## WPd4Au (Pmmm), Ni at the Pd position (Ni_Pd) (next to 4 Au, 7 Pd and 1 W), 1 of 24 replaced
r2SCAN+rVV10 results
D(E) averaged from about 0.4 eV below to about 0.4 eV above EF: 0.563 states/eV per atom

## Hg5S2Te3 (F222), Bi substituting for Te (site 1 of 2), 1 in 9
SOGGA results
substitution energy E_sub: 1.13 eV

## ThNF (thorium nitride fluoride) (R-3m), (10-10) face, 5.7 Å thick film
r2SCAN+SOC results
conduction band minimum below the vacuum level: 2.91 eV

## Ca2Zn2In (P4/mbm), Ag substituting for In, 1 in 6
LDA results
remark: doubtful: it includes the strain energy of another functional's geometry
substitution energy E_sub: 0.68 eV

## NiPdSi (P-62m)
LDA results
remark: doubtful: it includes the strain energy of another functional's geometry
alloy formation enthalpy from the P-62m parent compounds Pd2Si and Ni2Si: 115.2 meV per atom

## RbNaTlBi, slab model of the (11-20) surface, ~11 Å thick, indexed on the ordered crystal's axes
HSE06 results
calculated lowest direct band-gap energy E_dir: 1.107 eV

## Nb6Mo5Cu (Immm), (001) face, 20.2 Å thick film
r2SCAN results
D(E) averaged from about 0.2 eV below to about 0.2 eV above EF: 0.786 states/eV per atom

## Mo2PtC (P-3m1), (10-10) face, 5.0 Å thick film
HSE12s results
remark: doubtful: it includes the strain energy of another functional's geometry
surface energy γ: 2.34 J/m^2

## Ti3Co2Cu (P-3m1), (10-10) face, 10.9 Å thick film
r2SCAN results
remark: doubtful
surface energy γ: 2.45 J/m^2

## Ca2RuZn6 (P-3m1), (0001) surface, 5.8 Å film
SG4 results
D(E) averaged from about 0.2 eV below to about 0.2 eV above EF: 0.594 states/eV per atom

## K2PtSb2 (Cmcm), (010) face, 14.5 Å thick film
HSE06 results
calculated lowest direct band-gap energy E_dir: 1.139 eV

## NbAu2 (P6/mmm), Mo at the Nb position (Mo_Nb), 1 of 9 replaced
SG4 results
D(E) averaged from about 0.4 eV below to about 0.4 eV above EF: 0.435 states/eV per atom

## Ir2Rh9Co (P4/mmm), neutral Ir antisite on the Co site (Ir_Co), 48-atom supercell, referenced to the pure elements
PET-OMat-S (machine-learned potential) results
remark: not the ground state
formation energy: -0.24 eV

## Co3Al4 (R-3m)
r2SCAN+rVV10 results
D(E) averaged from about 0.2 eV below to about 0.2 eV above EF: 0.684 states/eV per atom

## Ag4B4TeSSe6 (P1)
evGW0@PBEsol results
calculated band gap: 2.20 eV

## Ga2S3 (gallium(III) sulfide) (Cm), (010) face, 5.5 Å thick film
HSEsol results
calculated lowest direct band-gap energy E_dir: 2.266 eV
lab value: bulk Ga2S3 (Cc): band gap 3.2 eV